First-principles data

crystal	symmetry	system	method	lowest zone-centre optic mode frequency (negative when imaginary) [cm^-1]
Zn4SSeTe2	Cm	+3% uniaxial strain along [010], other dimensions held	DFT-HSE06	52.66
Co1 Si1 Ta4	I422	-	PET-OMat-S (machine-learned potential)	72.55